First-principles data

Calculations on wet-chemical Si-H bond oxidation by aqueous H2O2 in a Si(GeH3)(SiH3)(OH)-H cluster representing SiGe (3 additional explicit water molecules, 1 M etchant, stepwise oxidation) with ωB97M-V/SMD//B3LYP-D4 (remark: this method missed its lab check) yield an overall free-energy barrier ΔG‡ (25 °C, largest climb from the reactants or any earlier minimum) of 126.7 kJ mol⁻¹, a log10 of the reaction rate per bond in 1/s from the Eyring equation at 25 °C with 1 M etchant of -9.4 and a log_10 of the per-bond second-order Eyring rate constant (M⁻¹ s⁻¹) at 25 °C in the dilute limit of -9.4.